Computed values

Calculations on C₁₂H₁₀Cl₂NNaO₅ (P-1) with r²SCAN+rVV10 yield a first-order pressure coefficient of the electronic gap of -91.4 meV/GPa, a computed volume deformation potential of the band gap a_V of 1.42 eV, a computed direct-gap volume deformation potential a_V of 0.99 eV and a bulk modulus of 15.6 GPa.
With r²SCAN, we obtain for Ca₂Pd₄GeSi₃ (P-4m2) a 400–700 nm absorption cross section per volume of a sphere in water in the small-particle limit of 37 μm²/μm³ and a 700–1350 nm absorption cross section per volume of a sphere in water in the small-particle limit of 3.5 μm²/μm³.
With r²SCAN, we obtain for HfIrAl (Cmcm) a density of electronic states at ε_F of 0.42 per eV per atom.
With r²SCAN, we obtain for Zr2TiSnO8 (P2) a formation energy of -3.12 eV/atom.
Calculations on ZnMn₂O₄ (zinc manganese oxide) (Fddd) with r²SCAN+U yield a V_zz at the Zn nucleus of -1.15 ×10²¹ V/m², a (V_xx − V_yy)/V_zz at the Zn site of 0.32, a magnitude of the Zn quadrupole coupling constant of 3.40 MHz, a highest Zn NQR frequency of 1.00 MHz, a V_zz at the Mn nucleus of 1.72 ×10²¹ V/m² and a (V_xx − V_yy)/V_zz at the Mn site of 0.34.
With r²SCAN+rVV10, we obtain for GeTe (germanium monotelluride) (Pnma) a ⟨V_Bader⟩(Ge) of 22.7 Å^3 and a ⟨V_Bader⟩(Te) of 34.0 Å^3.
With r²SCAN+rVV10 shifted to the HSE06 gap, we obtain for C₂₂H₁₆N₂O (P1) a threshold energy for direct absorption of 1 per micrometer of 3.51 eV, a computed E_onset − E_g of 0.02 eV, a threshold energy for direct absorption of 10 per micrometer of 4.03 eV, an α_direct at λ = 589 nm of 0.00 per μm and a η_max of an ideal 0.5 μm thick solar cell (direct transitions only) of 1.1 %.
Calculations on Pt5AgGe (P4/mmm) with r²SCAN yield a ρλ figure of merit along the worst transport axis of 10.3 ×10⁻¹⁶ Ω m².